BaRh4B4 [P42/n] | r2SCAN | resistivity times mean free path along worst axis: 30.3 ×10⁻¹⁶ Ω m²
Mg5Al [P-62m] | r2SCAN | resistivity times mean free path along worst axis: 9.98 ×10⁻¹⁶ Ω m²
TaNiPdPt [I-4m2] | r2SCAN | resistivity times mean free path along worst axis: 16.4 ×10⁻¹⁶ Ω m²
LaAu2GaGe [P4/nmm] | r2SCAN | resistivity times mean free path along worst axis: 21.7 ×10⁻¹⁶ Ω m²
NbWMo14 [P4/mmm] | r2SCAN | resistivity times mean free path along worst axis: 8.74 ×10⁻¹⁶ Ω m²
ZrNi2Pd [P4/mmm] | r2SCAN | resistivity times mean free path along worst axis: 66.9 ×10⁻¹⁶ Ω m²
Zr3PdZn2 [P4/mmm] | r2SCAN | resistivity times mean free path along worst axis: 24.0 ×10⁻¹⁶ Ω m²
ScAuSb2 [Cm] | r2SCAN | resistivity times mean free path along worst axis: 18.3 ×10⁻¹⁶ Ω m²